DFT-r2SCAN run on Fe2ZnGa4Ge (Pnnm, No. 58) finished: formation energy = -0.03 eV per atom
r2SCAN+rVV10 run on B4O3N2 (P1, No. 1) finished: formation energy = -2.02 eV per atom
r2SCAN+rVV10 run on MgBeTe2 (I-42d) finished: formation energy = -0.71 eV per atom
DFT-r2SCAN run on Co2Fe3Se13 (P21/m, No. 11) finished: formation energy = -0.25 eV per atom
r2SCAN+D4 run on CAsOF7 (Cm, No. 8) finished: formation energy = -2.02 eV per atom
DFT-r2SCAN run on BaMgAg4 (Cmmm, No. 65) finished: formation energy = -0.19 eV per atom
DFT-r2SCAN run on ScAlTeO6 (P321, No. 150) finished: formation energy = -2.51 eV per atom
DFT-r2SCAN run on VCoGa2 (Pnma, No. 62) finished: formation energy = -0.11 eV per atom
DFT-r2SCAN run on BaTiO(BO3)F (P63, No. 173) finished: formation energy = -3.26 eV per atom
DFT-r2SCAN run on Ca2Mg(CO3)3 (Cc, No. 9) finished: formation energy = -2.34 eV per atom
DFT-PBEsol run on Sc6FeInTe (P-6) finished: formation energy = -0.50 eV per atom
DFT-r2SCAN run on CaHf6TiCo6PtSb7As (R3m, No. 160) finished: formation energy = -0.79 eV per atom